{"formula": "HfSiO₄ (hafnium(IV) silicate)", "sg": "I4₁/amd", "case": "[001] axis strained uniaxially by +1%", "xc": "HSE06", "calculated smallest direct gap [eV]": 7.652, "energy relative to the unstrained cell [meV/atom]": 1.296, "uniaxial stress, positive in tension [GPa]": 4.040}
{"formula": "HfZr3S4Se4", "sg": "P3m1", "xc": "r²SCAN+rVV10", "calculated smallest direct gap [eV]": 1.023}
{"formula": "AlBNP", "sg": "C2/m", "case": "P = 15 GPa", "xc": "HSE06", "calculated smallest direct gap [eV]": 2.292, "hole mass (harmonic mean over directions) [m_e]": 0.499}
{"formula": "InAsF₆", "sg": "R-3", "xc": "HSE06", "calculated smallest direct gap [eV]": 5.190, "hole mass (harmonic mean over directions) [m_e]": 3.761}